First-principles data

PBEsol at r2SCAN's lattice gives a B-on-Si substitution complexed with a Mg-on-Si substitution in 4H-CSi [P63mc] (4H polytype, -1 charge state, C1 symmetry) (remark: the ground state's spin is unsure) a bond length B-C (the shortest at the defect) of 1.663 Å.
DFT (r2SCAN) predicts that a substitutional Bi impurity complexed with a substitutional C impurity in diamond-cubic Ge (at the measured lattice, charge +1, C3v symmetry, atom: the defect's C, with 3 Ge and 1 Bi as neighbours) has a single-atom (Einstein) wavenumber (stiffest axis, with all other atoms held) of 513 cm-1, a single-atom (Einstein) wavenumber (middle axis, with all other atoms held) of 512 cm-1 and a single-atom (Einstein) wavenumber (softest axis, with all other atoms held) of 456 cm-1.